crystal & symmetry & system & theory & remark & result \\
\hline
Ga2NAs & R3m, No. 160 & neutral gallium-on-arsenic antisite, 28-atom cell & DFT (LDA) & - & density of states within about 0.4 eV of the Fermi level 0.171 states/eV per atom \\
Pd5SnSe2 & I4/mmm & sheet, 1 layer & HSE06+D3(BJ) & - & work function 5.11 eV \\
NiPS & P2_1/c, No. 14 & - & SOGGA & - & density of states within about 0.4 eV of the Fermi level 0.566 states/eV per atom \\
PbCdSn2Te4 & C2/m, No. 12 & (010) surface, 4.4 Å film & rev-vdW-DF2 & doubtful: it includes the strain energy of another functional's geometry & surface energy 0.26 J/m2 \\